La9InAl2 [P4/mmm] by AM05 → density of states N(E) averaged over approximately EF ± 0.4 eV 1.179 states/eV per atom
(010)-oriented HfTiMo2N4 surface [C2/m], 4.3 Å slab by PBEsol → calculated band-gap energy 0.00 eV
ordered Ga0.5Al0.5As [P3m1], neutral vacancy on the aluminum sublattice (site 2 of 3), 36-atom supercell by r2SCAN → avg. 1NN radial relaxation around the defect (+ outward, − inward) -0.175 Å, largest host-atom relaxation distance 0.191 Å
ScHf2Ga9 [P4/mmm], neutral vacancy on the scandium sublattice, 48-atom supercell by PBEsol → density of states N(E) averaged over approximately EF ± 0.4 eV 0.345 states/eV per atom